First-principles data

Calculations on Al5Ag2Li in No. 166 with DFT-r2SCAN yield a r2SCAN resistivity of a square wire of width 8 nm at 300 K of 19.1 μΩ-cm.
Calculations on ThCdSe3 in No. 63 with DFT-r2SCAN yield an atomic volume of 26 Å³/atom.